Compound & Symmetry & Case & Method & Result \\
\hline
PtAu & P4/nmm & - & r²SCAN & calculated density 19.90 g/cm^3; energy above the convex hull of competing phases 31 meV atom⁻¹; cohesive energy E_c 4.52 eV per atom; DOS at E_F 0.84 per eV per atom \\
L12 LaPd3 & - & interstitial H (H_i) & r²SCAN & binding energy of a single interstitial H atom 0.09 eV; relaxation volume of one H interstitial 4.2 Å3; Δμ_tot of the cell upon incorporation of a single H atom 0.00 Bohr magnetons \\